a-MoO$_{3}$ with 4.1 OH/nm² (Mo native oxide model), reaction Hf(NMe2)4 → Hf(NMe2)3* + NMe2* (Hf(NMe2)4 = tetrakis(dimethylamido)hafnium) at a full inhibitor layer of (dimethylamino)trimethylsilane (bound by SiMe3(NMe2) + H* → SiC3H9* + C2H7N; 2.7 per nm²), 1.46 nm² cell by r2SCAN+rVV10 (remark: not checked against measurements; a surface atom is drawn up, over an unknown barrier; one patch of a glass that a learned potential made) → energy of the adsorbed products relative to the separated reactants -0.55 eV